Simulation summary

compound & symmetry & system & theory & calculated band gap [eV] \\
\hline
LaNi$_{9}$In$_{2}$ & P4/mbm & - & DFT-PBEsol & 0.00 \\
CsC$_{2}$N$_{5}$ & C2/c & (001) facet, 12.0 Å film & DFT-HSE06 & 5.94 \\